Computed values

Task: estimate the r2SCAN+D3(BJ) result for chloromagnesite (magnesium dichloride).
Answer: hole mass (harmonic mean over directions) 1.271 m_e

Q: What does PBE+rVV10L give for monoclinic ordered In0.5Al0.125Ga0.375S0.5Se0.5 [Pm, monoclinic]?
A: The hole mass (harmonic mean over directions) is 0.259 m_e.

Q: What does DFT (PBE) give for triclinic In2Ga4ScAlO12 [P1, triclinic] (remark: doubtful)?
A: The hole mass (harmonic mean over directions) is 0.817 m_e.

Q: What does DFT (PBEsol) give for hexagonal Mg2PBr [P-6m2, hexagonal]?
A: The hole mass (harmonic mean over directions) is 0.581 m_e and the highest zone-centre vibration of the computed cell is 310.5 cm⁻¹.